Calculated properties

[PBEsol] Pb2Cd2SnSe5 (P-1): calculated direct band gap = 0.750 eV
[evGW0@r²SCAN] P2SnZn (Aem2): calculated direct band gap = 1.360 eV; vs experiment: P2SnZn (chalcopyrite, I-42d): band gap = 1.45 eV (300 K, direct, undoped)
[LAK] Sb2S7 (P-1), -2% biaxial strain in the (001) plane: calculated direct band gap = 1.542 eV
[HISS] C10H8N6 (P2_1), pressure: 1 GPa: calculated direct band gap = 5.286 eV